DFT results

freestanding (010)-oriented Hf0.5Zr0.5O2 thin film 6 cation layers thick, cut from the ferroelectric orthorhombic Pca2_1 phase, polar axis along c, alternating Hf and Zr planes, clean surfaces by r2SCAN+rVV10 (remark: not checked against measurements; it may have no barrier to the lower form; only metastable) => surface formation energy (mean of both faces) 2.20 J m-2, energy with respect to the bulk monoclinic (P21/c) phase 647.0 meV per cation, relative energy (vs. this slab's lowest-energy structure found) 74 meV per cation, absolute electrostatic potential energy difference between the vacuum regions on either side of the slab 0.00 eV